Relaxed structures from a DFT study of Li on Y's site in YAl3N4 (Cm)

They can include metastable forms and reference structures, such as a clean host or a free molecule. Learned potentials proposed many of the starting structures, and made any amorphous part.

A periodic cell (Al27LiN36Y8, charge -2), relaxed in DD-RSH-CAM:
72
Lattice="0 -9.8123 0 9.1326 0 5.0285 -8.6343 -4.9061 5.0669" pbc="T T T"
N 0.14 -8.286 1.276
N 0.138 -4.907 1.273
N 0.14 -1.526 1.275
Al 1.794 -8.245 2.035
Al 1.794 -1.564 2.034
Al 1.826 -4.905 2.05
Al -1.285 -8.231 2.396
Al -1.305 -4.907 2.421
Al -1.285 -1.582 2.394
N 4.74 -8.178 3.448
N -1.202 -6.551 3.417
N 4.717 -4.907 3.427
N -1.201 -3.261 3.416
N 4.739 -1.636 3.448
N -1.218 -9.813 3.474
N 1.29 -4.904 3.939
N -4.636 -9.809 3.962
N 1.294 -8.184 3.955
N -4.639 -6.53 3.98
N -4.639 -3.276 3.98
N 1.294 -1.624 3.955
Al 6.346 -4.904 4.447
Al -5.527 -11.452 4.474
Al 0.396 -9.811 4.468
Al -5.527 -8.168 4.474
Al 6.385 -8.224 4.461
Al 0.399 -6.549 4.453
Al -5.624 -4.904 4.517
Al 0.4 -3.26 4.453
Al 6.384 -1.585 4.461
Y -2.716 -9.813 5.05
Li 9.099 -9.811 5.026
Y 3.225 -8.166 5.034
Y -2.693 -6.531 5.039
Y 3.215 -4.905 5.035
Y -2.692 -3.283 5.039
Y 3.225 -1.647 5.034
Y -8.614 -11.554 5.058
Y -8.615 -8.07 5.056
N -2.571 -11.457 6.383
N 3.349 -9.812 6.364
N -2.571 -8.169 6.383
N 3.345 -6.53 6.385
N -2.536 -4.907 6.395
N 3.344 -3.282 6.386
N -5.825 -11.453 6.519
N 0.096 -9.811 6.519
N -5.825 -8.169 6.518
N 6.011 -8.178 6.514
N 0.102 -6.547 6.505
N 6.019 -4.904 6.502
N 0.102 -3.263 6.506
N 6.011 -1.63 6.513
N -5.756 -4.905 6.567
Al -0.864 -11.454 7.141
Al 5.056 -9.81 7.118
Al -0.865 -8.168 7.141
Al 5.052 -6.541 7.133
Al 5.051 -3.268 7.133
Al -0.832 -4.906 7.22
Al -4.038 -11.464 7.512
Al 1.882 -9.812 7.504
Al -4.039 -8.163 7.513
Al 1.868 -6.499 7.541
Al -4.01 -4.907 7.52
Al 1.867 -3.313 7.541
N 2.014 -11.447 8.468
N 2.014 -8.177 8.468
N 1.921 -4.906 8.539
N -1.421 -11.447 9.005
N -1.421 -8.174 9.004
N -1.371 -4.905 9.038

A periodic cell (Al27LiN36Y8, charge -1, net moment 1 μB), relaxed in DD-RSH-CAM:
72
Lattice="0 -9.8123 0 9.1326 0 5.0285 -8.6343 -4.9061 5.0669" pbc="T T T"
Y 0.03 -6.713 0.022
Y 0.03 -3.099 0.023
N 0.135 -4.907 1.219
N 0.144 -8.468 1.299
N 0.144 -1.344 1.298
Al 1.816 -4.905 2.039
Al 1.848 -8.281 2.069
Al 1.847 -1.528 2.068
Al -1.332 -11.358 2.421
Al -1.334 -8.267 2.423
Al -1.309 -4.907 2.382
N -1.175 -6.567 3.359
N 4.729 -4.907 3.419
N -1.174 -3.245 3.359
N -1.246 -9.812 3.519
N 4.74 -8.182 3.454
N 4.74 -1.632 3.453
N 1.293 -4.904 3.919
N -4.659 -9.81 3.979
N 1.304 -8.195 3.95
N -4.634 -6.534 3.98
N -4.635 -3.272 3.979
N 1.303 -1.614 3.951
Al 0.414 -6.552 4.435
Al 6.365 -4.904 4.447
Al 0.414 -3.257 4.435
Al -5.54 -11.459 4.472
Al 0.392 -9.811 4.491
Al -5.54 -8.162 4.473
Al 6.381 -8.227 4.453
Al -5.611 -4.904 4.507
Al 6.381 -1.582 4.453
Y 3.228 -8.176 5.049
Y -2.669 -6.535 5.014
Y 3.221 -4.906 5.029
Y -2.67 -3.28 5.014
Y 3.229 -1.635 5.048
Y -2.749 -9.813 5.092
N -2.571 -11.478 6.392
N 3.333 -9.812 6.392
N -2.571 -8.149 6.392
N 3.342 -6.531 6.386
N -2.532 -4.907 6.365
N 3.342 -3.281 6.386
N -5.861 -11.474 6.521
N 0.09 -9.811 6.519
N 6.011 -8.187 6.518
N -5.861 -8.149 6.521
N 0.103 -6.546 6.481
N 6.018 -4.905 6.494
N 0.103 -3.265 6.482
N 6.011 -1.622 6.517
N -5.726 -4.905 6.57
Al -0.857 -11.46 7.143
Al 5.038 -9.811 7.135
Al -0.857 -8.163 7.143
Al 5.049 -6.538 7.132
Al 5.049 -3.271 7.132
Al -0.833 -4.905 7.187
Al -4.037 -11.474 7.52
Al 1.857 -9.813 7.52
Al -4.037 -8.153 7.52
Al 1.86 -6.497 7.527
Al -3.984 -4.907 7.515
Al 1.859 -3.317 7.527
N 1.976 -11.456 8.487
N 1.977 -8.169 8.488
N 1.922 -4.907 8.534
N -1.388 -11.454 9.02
N -1.388 -8.166 9.02
N -1.372 -4.904 9.01
Li 0.441 -4.905 9.927
